Within TASK on r²SCAN geometries, β-Ga2O3 (C2/m) with Se on 4.17% of the Ga sites (1.6×10²¹ cm⁻³) (periodic array of neutral dopants, site beside 4 O, at the undoped r2SCAN lattice, site symmetry m, no spin-orbit coupling) (remark: not checked against measurements; another form is close in energy, and other methods may prefer it) is found to have a mean energy of the majority-spin Se p level in the conduction band (above the valence band edge) of 5.32 eV, a bottom of the majority-spin Se p level in the conduction band (above the valence band edge) of 4.94 eV, a top of the majority-spin Se p level in the conduction band (above the valence band edge) of 5.75 eV, a filling of the majority-spin Se p level in the conduction band of 0.0 % and a share on Se of the majority-spin Se p level in the conduction band of 42 %.